DFT results

## Sr₈RhSi₂O₁₄ (C2, No. 5), (100) surface plane, outermost layer O, subsurface O and Sr, from the bulk band edges
HSE06 results
E_vac − E_CBM: 2.97 eV

## C₉H₄FeN₂O₄ (P2₁/c, No. 14), (102̄) surface plane, outermost layer OH, subsurface H, from the bulk band edges
r2SCAN+rVV10 results
E_vac − E_CBM: 2.93 eV

## C₆H₆CuN₈O₄ (P2₁/c, No. 14), (102̄) surface plane, outermost layer half a layer of H, subsurface half a layer of H and CH, from the bulk band edges
HSE06 results
E_vac − E_CBM: 2.80 eV

## yttrium osmium iodide Y₆OsI₁₀ (P1̄, No. 2), (001) surface plane, outermost layer I, subsurface I and I, from the bulk band edges
HSE06 results
E_vac − E_CBM: 3.74 eV

## iron silicide FeSi₆₄ (P4̄3m, No. 215), (100) surface plane, outermost layer 8 Si, subsurface FeSi₈, from the bulk band edges
HSE06 results
E_vac − E_CBM: 4.20 eV

## thulium iron oxide TmFeO₃ (Pnma, No. 62), (001) surface plane, outermost layer O, subsurface 2 O and Tm, from the bulk band edges
r2SCAN+U results
remark: 4f levels left out
E_vac − E_CBM: 2.85 eV

## CuZn2IrO6 (P21/c), (001) surface, ending in Zn over O, from the bulk band edges
HSE06 results
E_vac − E_CBM: 4.76 eV

## zinc selenide ZnSe (R3m, No. 160), (112̄0) surface plane, outermost layer ZnSe, subsurface ZnSe, from the bulk band edges
r2SCAN results
E_vac − E_CBM: 4.05 eV
lab value: ZnSe (F-43m): electron affinity = 4.09 eV (approximate value)

## Sr3YCoO6 (R-3c), (01-12) surface, ending in half a plane of Co over O, from the bulk band edges
HSE06 results
E_vac − E_CBM: 0.94 eV

## potassium aluminum bromide KAl₂Br₇ (P2₁/c, No. 14), (101̄) surface plane, outermost layer half a layer of Br, subsurface Br, half a layer of Br and AlBr, from the bulk band edges
r2SCAN+rVV10 results
E_vac − E_CBM: 2.84 eV

## C6H8CdN10O4 (C2/c), (11-1) surface, ending in H (out of NH) over H (out of CH), N (out of ON), Cd, O (out of ON), C (out of CH), CO, N (out of NH) and NH2, from the bulk band edges
HSE06 results
E_vac − E_CBM: 1.48 eV

## Mn₃Nb(PO₄)₄ (P1, No. 1), (101) surface plane, outermost layer 2 O, subsurface O, from the bulk band edges
r2SCAN+U results
E_vac − E_CBM: 6.56 eV